Calculated properties

Crystal, Symmetry, Case, Functional, Remark, Formation energy [eV/atom]
Zr6CoAlSb, "P-62m, No. 189", -, PBEsol, -, -0.48
Sn2PtS3Se3, "Cm, No. 8", -, PBE, doubtful: it includes the strain energy of another functional's geometry, -0.34
ordered Sn0.1875Ge0.5625Si0.25, "P3m1, No. 156", -, PBE+D3(BJ), -, 0.10
ordered Sn0.5Si0.5C, "P6_3mc, No. 186", -, SevenNet-l3i5 (machine-learned potential), -, 0.41
VTaMoNbO8, "Cmm2, No. 35", -, PBE, -, -2.35
RhPtO4, "Pmmm, No. 47", -, PBE, doubtful, -0.65
CuPt-ordered In0.5Ga0.5Sb, "R3m, No. 160", -, PBE, doubtful: it includes the strain energy of another functional's geometry, -0.08
ordered Sc0.5Al0.5BN2, "P3m1, No. 156", -, PET-MAD-S 1.6 (machine-learned potential), -, -0.95
CuAg2TeS3I, "Cm, No. 8", -, SevenNet-0 (machine-learned potential), -, -0.13
CdI2-type hafnium disulfide, -, "2D form, layer number N = 1", PBE+D3(BJ), -, -1.60
VSnS4, "P2/m, No. 10", "2D form, layer number N = 1", LDA, doubtful: it includes the strain energy of another functional's geometry, -0.67
Ge3C, P3m1, -, LDA, doubtful: it includes the strain energy of another functional's geometry, 0.63
ordered In0.5Al0.5Sb0.25P0.25As0.5, "Pm, No. 6", -, LAK, doubtful: it includes the strain energy of another functional's geometry, -0.43
W2MoSi6, "C222, No. 21", -, PBE, -, -0.34
PtInSn, "Pmmn, No. 59", -, MACE-MPA-0 (machine-learned potential), -, -0.50
Ba3SrPb4, Cm, -, PET-OMat-S (machine-learned potential), -, -0.58
ordered Ge2.5Si1.5C, "R3m, No. 160", -, PBEsol, -, 0.45
ordered Mg0.5Cd0.5ClBr, "Cm, No. 8", "2D form, layer number N = 1", PBE+D3(BJ), -, -1.45
ordered GaAs0.2Sb0.8, "Cm, No. 8", -, LAK, -, -0.32
Al2TaNbO8, Cm, -, LDA, doubtful: it includes the strain energy of another functional's geometry, -3.15
ScNbSe4, "P2/m, No. 10", "2D form, layer number N = 1", PET-OMat-S (machine-learned potential), doubtful: it includes the strain energy of another functional's geometry, -1.07
TiSiO4 (titanium orthosilicate), "C2/m, No. 12", -, PBE, doubtful: it includes the strain energy of another functional's geometry, -2.68
ordered Cd0.5Zn0.5S0.25Se0.75, "Pm, No. 6", -, MACE-MPA-0 (machine-learned potential), -, -0.67
CdCl2, R-3m, "sheet, 1 layer", r2SCAN+D4, -, -1.38
ordered MgAl1.5In0.5S4, "R-3m, No. 166", -, LDA, doubtful: it includes the strain energy of another functional's geometry, -1.23
SnGeSb2Te5, Cm, -, PBE, -, -0.11
Sn2SSe3, Pm, -, PBE+D2, doubtful: it includes the strain energy of another functional's geometry, -0.41
CsK3, P4/mmm, -, PET-MAD-S 1.6 (machine-learned potential), -, 0.00
γ-indium monoselenide, -, "2D form, layer number N = 1", PBE+D3(BJ), -, -0.41
AgCu2Sn, "Pmmn, No. 59", -, PW91, doubtful: it includes the strain energy of another functional's geometry, 0.11
ZrTi2N3, Immm, -, PBEsol, doubtful: it includes the strain energy of another functional's geometry, -1.89
ordered HfSn0.5Si0.25Ge0.25O4, "P-4m2, No. 115", -, PBEsol, -, -2.64